Simulation summary

When PbTa7O9 (No. 123) is calculated with DFT-HSE06 (remark: without LO-TO splitting), the maximum zone-center phonon frequency (no LO-TO splitting) is 600 cm⁻¹.